DFT results

1. CsTlY2S4 [P-6m2]: r2SCAN + SOC valence-band spin-splitting energy 0.00 meV, conduction band spin-splitting energy 580 meV
2. Ag₂ZnO₂ [P4₃2₁2]: r2SCAN shifted to the HSE06 gap long-wavelength index of refraction 2.47, ε_∞ 6.10, refractive index at a wavelength of 589 nm 2.73, optical anisotropy Δn in the long-wavelength limit 0.004, birefringence Δn at 589 nm 0.033, threshold energy for direct absorption of 1 per micrometer 2.28 eV
3. Zr₆In₅Sn [Immm]: r²SCAN n(Sn 5s) per atom summed over filled states 1.3, mean energy of the filled tin 5s states measured from the Fermi level -8.11 eV, n(Sn 5p) per atom summed over filled states 2.8, mean energy of the filled tin 5p states measured from the Fermi level -3.19 eV
4. Cs2CeZnO4 [I-4]: r²SCAN cell volume per atom 21 Å3/atom
5. Ca3Au4Al2 [C2/m]: r²SCAN EFG V_zz (Al) 2.14 ×10²¹ V/m², η_Q(Al) 0.59, Al NQCC (absolute value) 7.58 MHz, highest-frequency Al NQR line 2.15 MHz
6. Mg₃Pd₁₂Te [P4/mmm]: r²SCAN mean net atomic charge of Mg from Bader analysis 1.62 e, mean net atomic charge of Pd from Bader analysis -0.44 e, mean net atomic charge of Te from Bader analysis 0.39 e
7. CrFeIr2 [P4/mmm]: r²SCAN E_form -0.2 eV per atom
8. NaNdGa₄Se₈ [Fddd]: r2SCAN+rVV10 shifted to the HSE06 gap (remark: 4f levels left out) theoretical absorption onset energy minus bandgap 0.52 eV, threshold energy for direct absorption of 10 per micrometer 3.50 eV, optical absorption coefficient for vertical transitions at a wavelength of 589 nm 0.00 per μm, ideal solar cell efficiency for a 0.5 μm thick absorber with direct absorption only 4.9 %
9. Sc₂Te₃ [R3̄m]: r2SCAN+rVV10 B/G 1.54, longitudinal sound velocity v_L 3.28 km s⁻¹, transverse elastic wave velocity v_t 1.94 km s⁻¹, average sound velocity 2.15 km s⁻¹, Debye temperature T_D 206 K, κ_ph,min 0.41 W/(m·K)
10. Cs2RbPa2O7 [I4/mmm]: r²SCAN volume-normalised absorption cross-section of a small spherical particle in water over 400–700 nm 3.4 μm²/μm³, volume-normalised absorption cross-section of a small spherical particle in water over 700–1350 nm 7.0 μm²/μm³
11. RhPdZnAl [P4mm]: r²SCAN optical reflectivity R at 450 nm 44 %, optical reflectivity R at 550 nm 50 %, optical reflectivity R at 633 nm 53 %, optical reflectivity R at 650 nm 53 %
12. Hf₃FeIr₂ [Cmmm], 193Ir Mössbauer spectroscopy: r²SCAN mean IS (vs. metallic Ir) 1.51 mm/s